Simulation summary

ordered InP$_{0.75}$As$_{0.25}$ (space group R3m), +1.12% shear strain between [1-100] and [0001]
functional: CHGNet 0.3.0 (machine-learned potential)
energy difference ΔE with respect to the unstrained lattice: 0.074 meV/atom
shear stress σ$_s$: 0.078 GPa

PbCd$_2$SSe$_2$ (space group P$\bar{3}$m1), +3.6% biaxial strain in the (0001) plane
functional: AM05
energy difference ΔE with respect to the unstrained lattice: 16.45 meV/atom
mean biaxial stress (tension positive): 3.123 GPa

Co$_2$NiCu$_2$ (space group Imm2), +0.5% biaxial strain in the (010) plane
functional: EAM (force field)
energy difference ΔE with respect to the unstrained lattice: 0.297 meV/atom
mean biaxial stress (tension positive): 0.828 GPa

Ti8Si5Ge3 (space group Pm), +2% biaxial strain in the (001) plane
functional: MACE-MPA-0 (machine-learned potential)
energy difference ΔE with respect to the unstrained lattice: 2.978 meV/atom
mean biaxial stress (tension positive): 1.666 GPa

WReO$_6$, two-dimensional structure, +2.4% biaxial strain in its plane
functional: DFT-r2SCAN
energy difference ΔE with respect to the unstrained lattice: 21.01 meV/atom
average in-plane stress (tensile positive): 7.707 N/m

ordered Ge$_{0.875}$Sn$_{0.125}$ (space group P3m1), +3% biaxial strain in the (0001) plane, other dimensions held
functional: PET-OMAD-S (machine-learned potential)
energy difference ΔE with respect to the unstrained lattice: 18.03 meV/atom
mean biaxial stress (tension positive): 3.666 GPa

SiO2 (space group Cmcm), +1% biaxial strain in the (100) plane, other dimensions held
functional: PET-OMAD-S (machine-learned potential)
energy difference ΔE with respect to the unstrained lattice: 3.099 meV/atom
mean biaxial stress (tension positive): 2.658 GPa

W4S7Se (space group P3m1), +0.8% biaxial strain in the (0001) plane
functional: PBE+D3(BJ)
energy difference ΔE with respect to the unstrained lattice: 2.044 meV/atom
mean biaxial stress (tension positive): 2.277 GPa